Computed values

Task: estimate the r2SCAN result for RbNaIn2Br4 (space group P2/m).
Answer: crystal density 3.837 g/cm³, average nearest-neighbor distance 3.208 angstrom, unit cell dimension a 8.026 angstrom, unit cell dimension b 4.615 angstrom, length of lattice vector c 8.129 angstrom and β angle of the conventional unit cell 109.0 °

Q: What does r2SCAN give for Y₂TiAlC (yttrium titanium aluminum carbide) (space group #123)?
A: The crystal density is 4.356 g/cm³, the average nearest-neighbor distance is 2.472 angstrom, the unit cell dimension a is 4.867 angstrom, the length of lattice vector c is 4.260 angstrom, the avg. distance from Y to its 2 NNs is 2.433 angstrom and the avg. distance from Ti to its 2 NNs is 2.130 angstrom.

Task: estimate the r2SCAN result for TiNbCN (space group Pmma).
Answer: crystal density 6.649 g/cm³, average nearest-neighbor distance 2.178 angstrom, unit cell dimension a 5.231 angstrom, unit cell dimension b 3.029 angstrom, length of lattice vector c 5.258 angstrom and ⟨dNN⟩ (Ti site, 6-fold coordination) 2.185 angstrom

Task: estimate the r2SCAN result for Y₆AsPS₄ (space group #12).
Answer: crystal density 4.823 g/cm³, average nearest-neighbor distance 2.781 angstrom, unit cell dimension a 20.52 angstrom, unit cell dimension b 3.970 angstrom, length of lattice vector c 6.885 angstrom and β angle of the conventional unit cell 109.6 °

Q: What does r2SCAN give for CaAgP (calcium silver phosphide) (space group #194)?
A: The crystal density is 4.753 g/cm³, the average nearest-neighbor distance is 2.716 angstrom, the unit cell dimension a is 4.323 angstrom, the length of lattice vector c is 7.724 angstrom and the ⟨dNN⟩ (Ca site, 12-fold coordination) is 3.156 angstrom.

Q: What does r2SCAN give for Sc3Co (space group P63/mmc)?
A: The crystal density is 4.179 g/cm³, the average nearest-neighbor distance is 2.700 angstrom, the unit cell dimension a is 6.482 angstrom, the length of lattice vector c is 4.233 angstrom and the ⟨dNN⟩ (Co site, 12-fold coordination) is 2.973 angstrom.

Q: What does r2SCAN give for Hg₂Zn₂Se₃Te (space group #160)?
A: The crystal density is 6.753 g/cm³, the average nearest-neighbor distance is 2.572 angstrom, the unit cell dimension a is 4.264 angstrom, the length of lattice vector c is 41.99 angstrom and the ⟨dNN⟩ (Hg site, 4-fold coordination) is 2.657 angstrom.

Q: What does HSE06 give for KRbH₂F₄ (space group #97)?
A: The crystal density is 2.800 g/cm³, the average nearest-neighbor distance is 1.567 angstrom, the unit cell dimension a is 5.819 angstrom, the length of lattice vector c is 7.094 angstrom and the ⟨dNN⟩ (Rb site, 8-fold coordination) is 2.869 angstrom.